VHfCN (No. 160) (+1.5% uniaxial strain along [1-100], other dimensions held) was studied in r2SCAN, where its DOS within ~0.2 eV of E_F equals 0.457 states/eV per atom, its average band velocity magnitude at E_F equals 3.954 10⁵ m/s, its strain energy equals 3.706 meV per atom and its uniaxial normal stress (compression negative) equals 7.607 GPa.
Hf2TiGeO8 (No. 65) was studied in PBEsol, where its enthalpy of formation equals -2.99 eV atom⁻¹.
Within PBEsol, Zn2SnAs3 (No. 8) (Imm2 order) is found to have a mean atomic volume of 23.8 A^3/atom.
Within r2SCAN, 21H-carborundum (-1.5% biaxial strain in the (0001) plane) is found to have a low-frequency dielectric constant of 9.8. Measurements on unstrained SiC (6H, P63mc) find a static permittivity of 9.7.